| Compound | Space group | System | Functional | Remark | Result |
|---|---|---|---|---|---|
| clean Ta-terminated θ-TaN(0001) | - | ordered monolayer of the amine C8H19N (R-NH2 → RNH2*, R = octyl) | r²SCAN+rVV10 on rev-vdW-DF2 geometries | not checked against measurements; the uncoated surface has a lower, rebuilt form; a small difference, which magnifies errors | ΔE_rxn per additional molecule for a coverage change from 3.84 to 4.48 nm⁻² (exothermic if negative) -1.4 eV; ΔE_rxn per additional molecule for a coverage change from 4.48 to 5.38 nm⁻² (exothermic if negative) -1.1 eV |
| otherwise H-terminated Si(110) | - | band of the Si-H stretch of SiH bonded to three Si (2 modes per cell) at the reacting site after the step SiHCl3(g) → SiHCl2* + Cl* (at two bonded surface atoms (bare Ge and bare Ge)), 1.3 nm² per periodic cell | DFT-PBEsol | the product may have lower forms | harmonic band position averaged over modes with intensities as weights 2113 cm-1 |
| beta-Ga₂O₃ | C2/m | lithium at the gallium position next to an oxygen vacancy, charge +1, spin 1/2, on the Ga site with 4 O at a mean 1.84 Å and the O site with 3 Ga at a mean 1.91 Å, about C1 symmetry, nucleus: Ga with 4 O at 1.83 to 1.86 Å, 3.32 Å from the atom with the most spin | r²SCAN on HSE06 geometries | the isotropic part lacks core polarization; in a test radical the isotropic part was over 25% off the all-electron value | ⁶⁹Ga isotropic hyperfine coupling -22.2 MHz; ⁶⁹Ga anisotropic hyperfine parameter b (A∥ = a + 2b) 0.65 MHz |
| interstitial H in amorphous In-Al-Zn oxide (In:Al:Zn = 3:1:2) | - | 154-atom sample no. 4 | HSE06 + transition-state theory with r²SCAN prefactors | a learned potential made the glass; the activation energy is too high, to judge by measurements on In-Ga-Zn oxides | Ea from an Arrhenius fit of the defect diffusivity over 100–400 °C, charge state +1 1.39 eV; base-10 logarithm of the diffusivity prefactor D0 in cm²/s in the +1 charge state, 100–400 °C -1.9 |
| V_In near the HfO₂/In-terminated InAs(001) interface | - | 6.7 Å into the InAs from interface 2, the lower cation-terminated (001) face of InAs against HfO2, at a site bonded to 4 As | TASK | one site in one model; a metastable level in HSE06; a broken-symmetry spin state; the same calculation in HSE06 missed its lab check | thermodynamic charge transition level ε(-1/-2) referenced to the InAs valence band maximum 0.12 eV |
| amorphous InGaZnO4 (cooled at 3 K/ps) | - | Zn atom (bonded to 4 O; 2.54 Å from the defect) at an O vacancy (charge +2; the missing O was bonded to 2 In and 2 Zn; nearest metals Zn at 2.1 Å, In at 2.2 Å, In at 2.3 Å, Zn at 2.5 Å and Ga at 2.7 Å) | DFT-r2SCAN | not checked against measurements; a learned potential made the glass; includes a lasting rearrangement of the glass; without the cell's charged background, about 0.2 eV higher per unit of positive charge; with the core hole its sign may differ | Zn 1s BE shift (initial state only) vs. mean Zn BE of the defect-free film 0.31 eV; initial-state zinc 1s core-electron binding energy minus that of the same atom without the defect 0.16 eV |
| a shorted capacitor of wurtzite Al0.67Sc0.33N (0001) between Ru(0001) electrodes | - | 8 cation planes thick, ordered alloy with zigzag chains of the rarer cation, hcp Ru strained to fit the film, abrupt single-domain model, with 1/3 N added for each outermost cation at its top interface, polarized toward the top interface | RPBE on r²SCAN+rVV10 geometries | not checked against measurements; includes any change in the interface's reconstruction | formation energy with respect to the stoichiometric interface and N₂ at 0 K, without corrections -0.55 eV per N added |
| (Ga, V) co-doped monoclinic ZrO₂ (P21/c) with 3.12% Ga and 3.12% V on the cation sites | - | fully relaxed, single Zr₃₀GaVO₆₄ SQS | DFT-HSE06 | not checked against measurements | theoretical band-gap energy (counting any defect levels) 3.5 eV |